DFT (PBEsol) predicts that Zr6RhSn in Pm-3 has a volume of 20 Å³ per atom.
DFT-LDA predicts that SrLaCo2N2 in P-4m2 (on the lattice of SrLaRh2N2) has a density of states within about 0.2 eV of the Fermi level of 0.736 states/eV per atom, a spin polarisation near the Fermi level of -12.68 % and a largest spin moment on one atom of 0.143 μB.
DFT (PBEsol) gives Nb3MoCN2 in Immm (remark: without LO-TO splitting) a top optical phonon of 704 cm⁻¹.
DFT (PBEsol) predicts that RbNiAsF6 in P3 has a net moment of 0.2 μB per atom.
DFT (r2SCAN) gives Li2CdI4 in P-42m ((001) in-plane biaxial strain of +1.2%) (remark: without LO-TO splitting) a top optical phonon of 295 cm⁻¹.
DFT (PBEsol) predicts that Si3Ge4 in R-3m has an energy of formation of 0.0 eV per atom.
DFT (r2SCAN) predicts that Co7Ga in Fm-3m has a lowest optical phonon at the zone centre (negative if imaginary) of 128.7 cm⁻¹.
GAM gives LaSnN in P4/nmm a density of states within about 0.2 eV of the Fermi level of 0.836 states/eV per atom.